Q: What does OFR2 give for InGa2Zn (space group #123) (remark: doubtful)?
A: The Fermi-surface average of vF is 12.33 10⁵ m/s.

Q: What does PBEsol give for B2 MnPd (space group #221) (biaxial ε∥ = +1%, (110) plane) (remark: not the ground state; doubtful)?
A: The Fermi-surface average of vF is 4.933 10⁵ m/s.

Q: What does SCAN give for CsCl-type RhIn (space group Pm-3m)?
A: The Fermi-surface average of vF is 3.853 10⁵ m/s.

Task: estimate the WC+SOC result for LaPt3 (space group #221) (constrained to the LaSn3 lattice) (remark: doubtful).
Answer: Fermi-surface average of vF 2.614 10⁵ m/s

Task: estimate the HSE06 result for Pd3Cu (space group #139).
Answer: Fermi-surface average of vF 3.861 10⁵ m/s

Q: What does MS-PBEl give for titanium tritelluride (space group #123) (remark: doubtful)?
A: The Fermi-surface average of vF is 8.181 10⁵ m/s.

Task: estimate the WC result for TaGa (space group #65).
Answer: Fermi-surface average of vF 5.758 10⁵ m/s, Drude plasma energy ħω_p averaged over directions 5.282 eV and ρ0λ averaged over transport directions 12.94 10⁻¹⁶ Ω m²

Q: What does MS2 give for PtCu3 (space group Pm-3m) (+1.2% biaxial strain in the (001) plane) (remark: doubtful)?
A: The Fermi-surface average of vF is 5.427 10⁵ m/s.